trigonal PtSn2Se6 (P-3m1) (-1.2% strain applied along the [11-20] axis) was studied in DFT (LDA), where its cell volume per atom equals 23.0 Å3/atom.